DFT results

We ran RPBE//rev-vdW-DF2 on Ta(NH)* + HBr* formation from Ta(HBr)(NH)* on the (10-11) plane of ε-TaN with a terminating N layer (remark: this method puts whole depositions too far uphill) and found that its reaction energy at infinite separation of the adsorbed species is 0.02 eV.

We ran RPBE on r²SCAN+rVV10 geometries on Zn single atom + V_S(top) + V_S(bottom), same column, in free-standing 1H-WS2 monolayer (remark: not checked against measurements) and found that its activation energy for penetration of the sheet from the site where it lands is 4.39 eV.

We ran B3LYP-D4/C-PCM with 12 explicit outer waters on aqueous [Co(H2NSO3)(H2O)5]⁺ (octahedral, quartet, ligand bound by 1 amide N; ligand, in any protonation state: sulfamate) and found that its mean bond length from Co to the ligand's amide N is 2.233 Å, its Co–water bond distance (avg.) is 2.133 angstrom, its number of solute–H···OH₂ hydrogen bonds to the outer waters is 9 and its number of HOH···solute hydrogen bonds from the outer waters is 4.

We ran DFT-r2SCAN on an O atom (bonded to 2 In and 1 Zn; 2.72 Å from the defect) at interstitial H (charge -1; as a hydroxyl; nearest metals Zn at 2.3 Å, In at 2.5 Å, Zn at 2.5 Å, In at 2.6 Å and Ga at 2.7 Å) in amorphous In-Ga-Zn oxide (In:Ga:Zn = 2:1:2) (remark: not checked against measurements; a learned potential made the glass; it may ionize in a larger cell; metals trap two of the electrons, and in HSE06 such forms are almost never as stable as charge +1; includes a lasting rearrangement of the glass; without the cell's charged background, about 0.2 eV higher per unit of positive charge; with the core hole its sign may differ) and found that its ΔEB(O 1s, initial state) with respect to the pristine-film O average is -0.56 eV and its initial-state chemical shift of the O 1s XPS binding energy from the same atom's defect-free value is -0.06 eV.

When Ni3Si2 in Cmcm is calculated with rev-vdW-DF2, the shortest Ni-Ni interatomic distance is 2.498 angstrom, the shortest nickel-silicon distance is 2.250 angstrom and the shortest Si-Si interatomic distance is 2.727 angstrom.

We ran RPBE on an O vacancy near the interface of SiO2 on a Si0.75Ge0.25(001) layer strained to the Si lattice (0.1 Å into the amorphous SiO2 from interface 1, total charge 0, reaction: Si-Si + H2O → Si-OH + H-Si) (remark: one path at one site in one model; not checked against measurements) and found that its Ea,fwd is 1.51 eV, its barrier height for the reverse reaction is 2.38 eV and its reaction energy ΔEr (EFS − EIS) is -0.87 eV.

When outward diffusion of B at the Ru/Si-terminated CsCl-type RuSi(110) surface (1.4 B atoms/nm², from its most stable site up to 2.15 Å deep to that on the surface) is calculated with BEEF-vdW + harmonic transition-state theory on rescaled rev-vdW-DF2 geometries and vibrations (remark: not checked against measurements; a host atom moved far off its site), the decimal logarithm of the rate constant k in reciprocal seconds at 200 °C is 12.6, the decimal logarithm of the rate constant k in reciprocal seconds at 300 °C is 12.6 and the decimal logarithm of the rate constant k in reciprocal seconds at 400 °C is 12.7.

When the gas-phase dissociative ionization e⁻ + MoO2Cl(OiPr) → MoOCl(OiPr) + O⁺ + 2 e⁻ is calculated with B2GP-PLYP-D3(BJ)//ωB97X-D3(BJ) (remark: not checked against measurements), the Eth (thermochemical, 0 K) is 20.31 eV.

We ran vdW-DF2 on AlCl3 adsorbed on the clean Ru(10-10) surface (adsorbed without dissociation, 1.09/nm²) (remark: the same calculation in r2SCAN+rVV10 missed its lab check; counts from the monomer, though the vapour can be largely dimers) and found that its adsorption energy, defined as E(adsorbate/surface) − E(surface) − E(free adsorbate) is -2.05 eV.

When In-site Hg in cubic In2O3 (lowest-energy configuration for each charge state) is calculated with DD-r²SCAN (remark: not checked against measurements), the lowest eigenvalue of the elastic dipole tensor in charge state +1, with the Fermi level at the VBM (positive for lattice expansion) is -1.7 eV, the median eigenvalue of Pij for q = +1 and EF = Ev (positive = lattice expansion) is 4.8 eV and the largest principal elastic dipole component, q = +1, Fermi level referenced to and set at the VBM (positive sign for lattice dilation) is 9.1 eV.

When the process MnCl(CO)2(g) + e⁻ → Mn(CO)2(g) + Cl⁺(g) + 2e⁻ is calculated with CCSD(T)//ωB97X-D3(BJ) (remark: not checked against measurements; spin-contaminated), the Eth (thermochemical, 0 K) is 17.17 eV.

When the band of the symmetric Ti-O stretch of O bonded to three Ti (mixed with the motion of the slab's own bonds; the 2nd highest in wavenumber of 3 such; 11 modes per cell) on TiN(111), with a full layer of O in the places of the next N (0.9 nm² cell) is calculated with r²SCAN+rVV10 (remark: such values missed their lab check in r2SCAN+rVV10; an idealized termination), the lowest harmonic normal-mode frequency within the band is 526 cm^-1 and the highest harmonic frequency in the band is 560 cm^-1.